First-principles data

At the PBEsol ΔSCF on r²SCAN+rVV10 geometries level, a surface Mo atom (bonded to 10 Mo, and to F of the adsorbate; 0.1 Å above the adsorbate-free surface's top heavy atom) beside reacted SiMe3F (split into C2H6FSi (on Mo) and CH3 (on Mo)) on bare Mo(110) (coverage 0.89 per nm²) (remark: its lab check passed, but had no case like this; other products may be lower) shows a Mo 3d5/2 core-level binding energy (CLBE, Fermi-level reference, aligned to one measured peak) of 227.84 eV and a ΔBE(Mo 3d5/2) vs. the substrate peak of -0.05 eV.